Computed values

GaAlIn2O6 [R3, #146]; PBE+D3 (remark: doubtful: it includes the strain energy of another functional's geometry); ΔH_mix relative to InAlO3 (R3c) and InGaO3 (R3c) 3.730 meV per atom
Ga3AlIn4O12 [R3, #146]; MACE-MPA-0 (machine-learned potential) (remark: doubtful: the cell and its end members may not have kept one structure); ΔH_mix relative to InAlO3 (R3c) and InGaO3 (R3c) 2.731 meV per atom